Computed values

[r²SCAN+rVV10 shifted to the HSE06 gap] K₃Pr₂DyTe₆ (potassium praseodymium dysprosium telluride) [C2/m, no. 12] (remark: 4f levels left out): calculated absorption onset relative to the band gap = 0.80 eV, direct-transition absorption onset at α = 10 × 10⁴ cm⁻¹ = 2.80 eV, absorption coefficient at 589 nm from direct transitions = 0.00 per μm, η_max of an ideal 0.5 μm thick solar cell (direct transitions only) = 6.2 %
[r2SCAN] Pd₄Pt₃Ag₂ intermetallic [C2/m, no. 12]: heat of formation = 0.01 eV per atom
[r²SCAN+rVV10] In2SiF8 [C2/m]: mean atoms-in-molecules (AIM) charge on In = 1.58 e, mean atoms-in-molecules (AIM) charge on Si = 3.41 e, mean atoms-in-molecules (AIM) charge on F = -0.82 e
[r2SCAN] CaPdAuGe₂ (calcium palladium gold germanide) [I-4m2, no. 119]: reflectivity for light of wavelength 450 nm = 44 %, reflectivity for light of wavelength 550 nm = 46 %, reflectivity for light of wavelength 633 nm = 49 %, reflectivity for light of wavelength 650 nm = 49 %
[HSE06] TiAsTe [Immm, no. 71]: calculated band-gap energy = 0.00 eV
[r2SCAN] Ca2Pd4AgGa3 [P-4m2]: interband contribution to ε2 at 3 eV = 6.9, interband contribution to ε2 at 5 eV = 5.0
[r2SCAN] TiCrRuGa intermetallic [F-43m, no. 216]: interband contribution to ε2 at 0.5 eV = 6.1, interband contribution to ε2 at 0.75 eV = 6.1, interband contribution to ε2 at 1 eV = 6.6, interband contribution to ε2 at 1.25 eV = 19, interband contribution to ε2 at 1.5 eV = 27, interband contribution to ε2 at 2 eV = 28
[r2SCAN] Ca4Pd [Ibam]: ħω_p = 3.22 eV, root-mean-square Fermi velocity = 4.15 ×10⁵ m/s, product of electrical resistivity ρ and carrier mean free path λ = 21.1 ×10⁻¹⁶ Ω m², ħω_p,min = 2.73 eV, ħω_p (max) = 3.64 eV, ρλ product along the best axis = 16.0 ×10⁻¹⁶ Ω m²
[r2SCAN] NaTl2Cu2F6 [C2/m]: calculated band-gap energy = 0.00 eV
[r2SCAN] Zr₄Ni intermetallic [C2/m, no. 12]: electric field gradient Vzz at Ni = -1.39 ×10²¹ V/m², (Vxx − Vyy)/Vzz at the Ni site = 0.09, unsigned quadrupole coupling constant (QCC) of Ni = 5.44 MHz, frequency of the uppermost Ni NQR line = 2.72 MHz
[HSE06] SeF [P1, no. 1]: calculated smallest valence-to-conduction band separation at the same k-point = 2.65 eV, calculated electronic band gap Eg with SOC included = 2.44 eV, calculated Eg^dir (with SOC) = 2.52 eV
[r2SCAN] ScHf₂Al₂ intermetallic [P4/mbm, no. 127]: unscreened plasma energy of the conduction electrons = 3.89 eV, minimum unscreened plasma energy over polarizations = 2.57 eV, lowest volume plasmon energy Ep = 15.96 eV, plasmonic FOM (−Re ε/Im ε) at 633 nm = 0.01, solar absorptance αs (opaque) = 46 %, visible light transmission (VLT) through a 10 nm film = 37 %
[r2SCAN] CuBaP₂O₇ [P-1, no. 2]: energy above the convex hull = 0.0 meV per atom, E_coh per atom = 5.41 eV per atom, density = 4.36 g/cm^3
[r2SCAN] In₂AgS₃Cl [R-3m, no. 166]: electric field gradient Vzz at Ag = 14.6 ×10²¹ V/m², (Vxx − Vyy)/Vzz at the Ag site = 0.00, electric field gradient Vzz at S = 1.50 ×10²¹ V/m², (Vxx − Vyy)/Vzz at the S site = 0.94, unsigned quadrupole coupling constant (QCC) of S = 2.52 MHz, frequency of the uppermost S NQR line = 1.43 MHz
[r²SCAN+U] BaSrCoF6 [P-31c]: electric field gradient Vzz at Ba = -0.66 ×10²¹ V/m², (Vxx − Vyy)/Vzz at the Ba site = 0.00, unsigned quadrupole coupling constant (QCC) of Ba = 3.74 MHz, frequency of the uppermost Ba NQR line = 1.87 MHz, electric field gradient Vzz at Sr = 7.61 ×10²¹ V/m², (Vxx − Vyy)/Vzz at the Sr site = 0.00
[r²SCAN+rVV10] K₂In₃Cl₈ (potassium indium chloride) [C2/m, no. 12]: visible light transmission (VLT) through a 10 nm film = 95 %, width of the photon-energy range with hyperbolic dispersion = 0.70 eV, avg. Im ε_inter for λ from 800 to 2500 nm = 0.00